DFT results

| Compound | Space group | Case | Functional | Density of states within about 0.2 eV of the Fermi level [states/eV per atom] |
|---|---|---|---|---|
| BaCoGa6 | P4/mmm | at 15 GPa | rev-vdW-DF2 | 0.414 |